Simulation summary

HSE06 hybrid DFT run on tetragonal TaV₅W₂ (space group No. 139) finished: density of states within about 0.2 eV of the Fermi level = 1.042 states/eV per atom
DFT (PBEsol) run on half-Heusler AlGeLi finished: density of states within about 0.2 eV of the Fermi level = 0.031 states/eV per atom, shear modulus (Hill average) = 52.32 GPa, Young's modulus (Hill average) = 121.6 GPa, elastic constant C11 = 121.2 GPa, elastic constant C12 = 29.47 GPa, elastic constant C44 = 57.13 GPa
OFR2 run on trigonal Co₂CuNb₃ (space group No. 164) finished: density of states within about 0.2 eV of the Fermi level = 0.839 states/eV per atom
TPSS run on tetragonal AgAlLaY (space group No. 99), in the LaYAgZn lattice finished: density of states within about 0.2 eV of the Fermi level = 0.794 states/eV per atom, mean Fermi velocity = 2.743 10⁵ m/s
SCAN+rVV10 run on orthorhombic ordered Si₀.₅Sn₀.₅ (space group No. 45) finished: density of states within about 0.2 eV of the Fermi level = 0.170 states/eV per atom
r2SCAN+SOC run on tetragonal AgCu₅Pt₂ (space group No. 123) finished: density of states within about 0.2 eV of the Fermi level = 0.387 states/eV per atom
BLYP run on Ag3AsSe4 (space group P-43m) (remark: doubtful) finished: density of states within about 0.2 eV of the Fermi level = 0.727 states/eV per atom
AM05 run on orthorhombic IrSiY₂ (space group No. 38), +2% uniaxial strain parallel to [001] finished: density of states within about 0.2 eV of the Fermi level = 0.719 states/eV per atom, mean Fermi velocity = 2.968 10⁵ m/s
HSE06 hybrid DFT run on rhombohedral Cu₅Pb (space group No. 155) finished: density of states within about 0.2 eV of the Fermi level = 0.230 states/eV per atom
r2SCAN meta-GGA run on NiAgIn4 (space group P4/mmm) finished: density of states within about 0.2 eV of the Fermi level = 0.343 states/eV per atom
r2SCAN meta-GGA run on tetragonal Mg₂Sn₂Sr (space group No. 139) finished: density of states within about 0.2 eV of the Fermi level = 0.291 states/eV per atom, Drude plasma energy (mean over directions) = 2.685 eV, Drude plasma energy (in the basal plane) = 2.724 eV, Drude plasma energy (along c) = 2.606 eV, resistivity times mean free path, ρλ (mean over directions) = 41.23 10⁻¹⁶ Ω m², resistivity times mean free path, ρλ (in the basal plane) = 41.75 10⁻¹⁶ Ω m²
TASK run on trigonal Bi₂CdK₂Sn (space group No. 156), in the K₂PbSnBi₂ lattice finished: density of states within about 0.2 eV of the Fermi level = 0.059 states/eV per atom
rSCAN run on orthorhombic AuBaSi (space group No. 51) (remark: doubtful) finished: density of states within about 0.2 eV of the Fermi level = 0.354 states/eV per atom
HSE06 hybrid DFT run on Mg2Sn3 (space group R-3m), on the lattice of Mg2In3 (remark: doubtful) finished: density of states within about 0.2 eV of the Fermi level = 0.379 states/eV per atom
DFT-LDA run on ε-elemental iron, -0.75% equibiaxial strain in (11-20) finished: density of states within about 0.2 eV of the Fermi level = 1.110 states/eV per atom, mean Fermi velocity = 4.006 10⁵ m/s, energy relative to the unstrained cell = 2.539 meV/atom, mean in-plane stress, positive in tension = -5.707 GPa
DFT (PBEsol) run on PtPbSbO6 (space group P312) finished: density of states within about 0.2 eV of the Fermi level = 0.338 states/eV per atom, shear modulus (Hill average) = 49.85 GPa, Young's modulus (Hill average) = 127.2 GPa, elastic constant C11 = 226.6 GPa, elastic constant C12 = 108.3 GPa, elastic constant C13 = 58.26 GPa
DFT (PBEsol) run on hexagonal CHfNV (space group No. 187) (remark: doubtful: the average over energy may be far from the value at the Fermi level itself, and can even change the other way) finished: density of states within about 0.2 eV of the Fermi level = 0.161 states/eV per atom
LDA (VWN) run on tetragonal In₂Ti₅W (space group No. 139) finished: density of states within about 0.2 eV of the Fermi level = 1.186 states/eV per atom
AM05 run on tetragonal Hf₂Sb₃Sn (space group No. 115), +0.75% equibiaxial strain in (100) finished: density of states within about 0.2 eV of the Fermi level = 0.378 states/eV per atom
HSE06 hybrid DFT run on rhombohedral Ge₂La₂Se (space group No. 166) finished: density of states within about 0.2 eV of the Fermi level = 0.258 states/eV per atom
HSE12 run on RuRhPtAl3 (space group Amm2), +3% biaxial strain in the (001) plane, other dimensions held finished: density of states within about 0.2 eV of the Fermi level = 0.149 states/eV per atom, energy relative to the unstrained cell = 35.99 meV/atom, mean in-plane stress, positive in tension = 13.34 GPa
HSE06 hybrid DFT run on orthorhombic BaCu₂Si (space group No. 59), in the BaNi₂Si lattice finished: density of states within about 0.2 eV of the Fermi level = 0.290 states/eV per atom
LDA (VWN) run on tetragonal CrTa₃ (space group No. 123) finished: density of states within about 0.2 eV of the Fermi level = 1.307 states/eV per atom, mean Fermi velocity = 4.583 10⁵ m/s
vdW-DF-cx run on hexagonal InScTe₂ (space group No. 194) finished: density of states within about 0.2 eV of the Fermi level = 0.191 states/eV per atom
DFT-LDA run on LaCuAuAg (space group R3m) finished: density of states within about 0.2 eV of the Fermi level = 0.602 states/eV per atom, mean Fermi velocity = 4.797 10⁵ m/s
AM05+SOC run on hexagonal InNi₃ (space group No. 194) finished: density of states within about 0.2 eV of the Fermi level = 1.145 states/eV per atom, largest spin moment on one atom = 0.182 μB, largest orbital moment on one atom, in size = 0.014 μB
TM run on cubic AgPd (space group No. 227) (remark: doubtful) finished: density of states within about 0.2 eV of the Fermi level = 0.513 states/eV per atom
LAK run on D03-ordered triiron aluminide, +2.4% equibiaxial strain in (111) finished: density of states within about 0.2 eV of the Fermi level = 0.725 states/eV per atom, mean Fermi velocity = 3.517 10⁵ m/s, spin polarisation near the Fermi level = -59.17 %, largest spin moment on one atom = 2.926 μB, energy relative to the unstrained cell = 11.07 meV/atom, mean in-plane stress, positive in tension = 6.259 GPa; vs experiment: unstrained Fe3Al (D03, Fm-3m): ordered moment = 2.14 μB (for Fe, the other Fe site, not Fe1)
HSE06 hybrid DFT run on tetragonal Ag₃CaGa (space group No. 107), in the BaAg₃Ga lattice finished: density of states within about 0.2 eV of the Fermi level = 0.402 states/eV per atom
r2SCAN meta-GGA run on tetragonal GeNbTi (space group No. 139), in the HfTiGe lattice finished: density of states within about 0.2 eV of the Fermi level = 0.667 states/eV per atom
SCAN+rVV10 run on tetragonal CaFe₂Si₂ (space group No. 139), -2% uniaxial strain parallel to [100] finished: density of states within about 0.2 eV of the Fermi level = 0.416 states/eV per atom, spin polarisation near the Fermi level = 46.63 %, largest spin moment on one atom = 2.134 μB, energy relative to the unstrained cell = 1.650 meV/atom, uniaxial stress, positive in tension = -1.718 GPa
BLYP run on rhombohedral Al₃B₂N₂P₃ (space group No. 160) finished: density of states within about 0.2 eV of the Fermi level = 0.102 states/eV per atom